r²SCAN+rVV10 gives the band of the Si-O stretch of OH bonded to Hf and Si (one mode per cell) at the reacting site after the step Ge-O-H* + HfCl4 → Ge-O-HfCl3* + HCl (earlier: GeCl4 binds at O-H and loses Cl as HCl, then H2O replaces the grafted group's Cl with OH, releasing HCl (three times)) on low-cristobalite SiO₂(101) (single-silanol coverage: 4.9 nm⁻²) (1.6 nm² surface cell) (remark: such values missed their lab check in r2SCAN+rVV10; the product may have lower forms; less sure, as it couples to atoms that were held) a band position (harmonic approximation) of 795 cm^-1 and a harmonic wavenumber after deuteration (H → D) of 786 cm^-1.